Compound & System & Method & Remark & net Bader charge on the molecule [e] & on-molecule spin as a fraction of the free-molecule spin (S/S$_{free}$) & Internuclear distance of the molecule's bond [angstrom] & Largest atomic displacement u$_{max}$ (glass atoms only) [angstrom] & E$_{strain}$ (glass) [eV] \\
\hline
a-Al$_{2}$O$_{3}$ & one triplet O2 molecule, static geometry at the minimum-energy site of one simulation cell, centre 2.47 Å from the closest atom of the guest-free glass, closest contact O···Al = 2.40 Å & r²SCAN+rVV10 & a learned potential made the glass; the search can miss sites where the gas takes an electron or reacts & -0.21 & 0.91 & 1.226 & 0.29 & 0.32 \\